α-cristobalite SiO₂(101) with a single-silanol density of 4.9 nm⁻², band of the rock of CH3 bonded to Si (the highest in wavenumber of 3 such; 3 modes per cell) at the reacting site before the step O-SiMe3* + ZrCp(NMe2)3 → O-Zr(C5H5)(NMe2)2* + SiMe3(NMe2) (earlier: SiMe3(NMe2) binds at O-H and loses NMe2 as HNMe2), 1.6 nm² cell; r²SCAN+rVV10 (remark: such values missed their lab check in r2SCAN+rVV10); intensity-weighted mean harmonic frequency 858 1/cm; harmonic freq. (deuterated, H → D) 751 1/cm
amorphous multicomponent oxide with In, Ga and Zn cations in a mole ratio of 10:1:1, O atom (bonded to 2 In, 1 Ga and 1 Zn; 3.15 Å from the defect) at interstitial H (charge +1; as a hydroxyl; nearest metals Zn at 2.5 Å, In at 2.8 Å, In at 2.9 Å, In at 2.9 Å and In at 3.0 Å); LAK on r²SCAN geometries (remark: such values missed their lab check; a learned potential made the glass); ¹⁷O NMR quadrupolar coupling parameter C_Q -2.22 MHz
interstitial O near the interface of amorphous ZrO2 on amorphous SiO2, 0.8 Å into the amorphous ZrO2 from interface 1, bonded to 2 O at charge +2, bonded to 3 Zr at charge -2; HSE06 (remark: one site in one model; the defect moves or rebonds away from this site; not converged with the cell's size; its depth differs with its charge; this method missed its lab check; includes rebonding); ΔQ between the relaxed geometries of charge states 0 and -2 23.4 amu^½ Å
a 2-atom Rh cluster on hydroxylated monoclinic HfO2(-111), with 2.3 terminal OH and 2.3 bridging OH per nm², unreacted with the surface; r²SCAN+rVV10 (remark: this method missed its lab check; rests on an intact structure that is metastable against reacting with the surface); energy difference between heaped or upright and flat-lying structures (former minus latter) 1.23 eV
amorphous oxide of Ga and Zn in the atomic ratio 5:1, O atom (bonded to 3 Ga; 2.47 Å from the defect) at interstitial H (charge -1; as H on metal; nearest metals Ga at 1.6 Å, Ga at 2.1 Å, Ga at 2.5 Å, Ga at 3.0 Å and Ga at 3.7 Å); r2SCAN (remark: not checked against measurements; a learned potential made the glass; usually not the lowest form at this charge; includes a lasting rearrangement of the glass; without the cell's charged background, about 0.2 eV higher per unit of positive charge; with the core hole its sign may differ); initial-state ΔBE(O 1s) vs. the O mean in the defect-free film 0.23 eV; O 1s binding energy shift without final-state effects, relative to the same atom in the absence of the defect 0.11 eV
strontium fluoride SrF₂ in Fm3̄m, no. 225, fluorite-type structure, in shear on (111) along [11-2], other stresses relaxed; r2SCAN; volume strain ε_V under 21% applied shear strain 0.8 %
ordered Hf₀.₅Zr₀.₅O₂ in Pc, no. 7, Ti dopant on a Hf site adjacent to a La dopant on a Zr site, polar orthorhombic phase, Hf and Zr in alternate (001) planes, charge -1, atom: O with 2 Hf at 2.10 to 2.23 Å, 1 Zr at 2.17 Å and 1 La at 2.44 Å, 2.4 Å from the defect; HSE06 ΔSCF on r²SCAN geometries (remark: such values missed their lab check); O 1s binding energy shift with respect to the corresponding site in the pristine bulk -0.47 eV; O 1s core-level binding energy shift relative to the average over O sites in the perfect crystal -0.24 eV
monoclinic ZrO2 in P21/c, N on O's site next to Y on Zr's site, charge +1, spin 1/2, on the O site with 3 Zr at a mean 2.09 Å, about C1 symmetry, nucleus: O with 1 N at 1.38 Å and 3 Zr at 2.29 to 2.32 Å, 1.38 Å from the atom with the most spin; PBEsol on HSE06 geometries; Fermi contact hyperfine coupling a_iso of ¹⁷O -6.18 MHz; electron–nuclear dipolar coupling constant T for ¹⁷O (A∥ = A_iso + 2T) -24.3 MHz; ¹⁷O C_Q -10.6 MHz; Voronoi spin population of the atom 0.142 electrons
ScAl in Pm-3m, Cr on Sc's site; r2SCAN (remark: not checked against measurements); Cr impurity formation energy, referenced to bulk Cr and bulk Sc 1.10 eV
CHC(C)CHO adsorbed on Ir(100); rev-vdW-DF2 (remark: this method missed its lab check); E_form (ref. CH₄(g), H₂O(g), H₂(g)) 4.89 eV
isolated Na atom on bare Ge(100) with tilted surface dimers in p(2×2) order; transition-state theory on rev-vdW-DF2 with r²SCAN+rVV10's prefactor (remark: the same calculation in r2SCAN+rVV10 missed its lab check on barriers; it lies within the top layers, so is no ordinary adatom; only a scale, as the barrier is under 3 kT); single-path hopping rate in the most favourable direction at 25 °C 3.7e+11 s⁻¹; single-path hopping rate in the most favourable direction at 100 °C 5.1e+11 s⁻¹; single-path hopping rate in the most favourable direction at 250 °C 7.4e+11 s⁻¹; single-path hopping rate in the most favourable direction at 400 °C 9.1e+11 s⁻¹
wurtzite AlN in P63mc, Ga on Al's site next to Ti on Al's site, charge 0, spin 1/2, about C1 symmetry, nucleus: N with 2 Al at 1.87 Å, 1 Ga at 1.93 Å and 1 Ti at 2.05 Å, 2.05 Å from the atom with the most spin; HSE06; ¹⁴N principal hyperfine coupling constant (smallest in magnitude) -1.45 MHz; ¹⁴N A-tensor eigenvalue of intermediate magnitude -4.10 MHz; largest-magnitude principal value of the ¹⁴N hyperfine tensor -4.56 MHz; core polarisation term of the ¹⁴N isotropic HFCC -0.04 MHz
aqueous GeH₂(SiH₃)-SiH₃ + OH⁻ reaction (Ge–Si cleavage, SiGe cluster model), 4 further explicit waters, etchant at 1 mol/L, direct path with no adduct; ωB97M-V/SMD//B3LYP-D4 (remark: this method missed its lab check; no saddle was found, so a constrained structure stands in for it); electronic energy of the first transition state relative to the separated reactants (Ge-O forms, Ge-Si breaks and H transfer) 63.3 kJ/mol
cleavage of the Ta–O bond by HF in water for the TaO(OH)₂-OTaO(OH)₂ cluster model of Ta₂O₅, 2 further explicit waters, etchant at 1 mol/L, a path on which the metal first binds the new group; ωB97M-V/SMD//B3LYP-D4 (remark: this method missed its lab check; in ωB97M-V/SMD it lies below a neighboring minimum, so is no barrier from that side; includes the metal's uptake of water; the metal may hold too few waters; forms with a further bridge, which can be much lower, were left out); ΔG at 25 °C from the separated reactants to the first transition state (Ta–F bond formation with hydrogen transfer) -41.8 kJ mol⁻¹
CHCHCCHCHCHC adsorbate on a Ni/Si-terminated NiSi(010) slab (bulk axes b < a < c); rev-vdW-DF2 (remark: this method missed its lab check; the surface itself rearranges); formation energy relative to CH₄(g) and H₂(g) 6.48 eV
MgCl2(10-14), reaction Mg(tfac)2* → Mg vacancy + Mg(tfac)2(g) (tfac = trifluoroacetylacetonate) at a top Mg atom (originally bonded to 5 Cl), 1.56 nm² cell; ωB97M-V//r²SCAN+rVV10 (remark: not checked against measurements); energy to desorb the etch product 2.56 eV